Crystal; Case; Method; Remark; Length of the new silicon–hydrogen bond in the reaction product [Å]
(110)-oriented silicon in which every top surface atom carries one F atom; etch step H(g) → H (on the site's own Si), with none of the surface's bonds parted (the first reaction of H• near the Si-Si chain bond of (*Si)(*SiF)2SiF), 1.25 nm² cell; r²SCAN+rVV10; -; 1.54
amorphous SiO2 with 4.1 OH per nm²; "etch step (*O)2SiF2 + H(g) → (*O)SiHF2 + *O• (H• breaking the Si-O back bond, from the Si side; once the site has reacted with 1 HF), at a site with one Si that starts bonded to F at 1.57, F at 1.58, O at 1.60 and O at 1.61 Å, whose 1.61 Å bond breaks, 1.45 nm² cell"; r²SCAN+rVV10; "its electronic state is in doubt; one patch of a glass that a learned potential made; one site of one small amorphous model; other bonds change too; the surface is metastable, as it has a lower form"; 1.46
dimerized Si0.5Ge0.5(100)-(2×1) with all dimer atoms singly capped by hydrogen; etch step (*GeH)(*Si)2SiH + H(g) → (*Si)2SiH2 + *GeH• (H• breaking the Si-Ge dimer bond, from the Si side), at a site with one Si that starts bonded to H at 1.49, Si at 2.35, Si at 2.36 and Ge at 2.46 Å, whose 2.46 Å bond breaks, 1.22 nm² cell; r²SCAN+rVV10; one random arrangement of the alloy; 1.49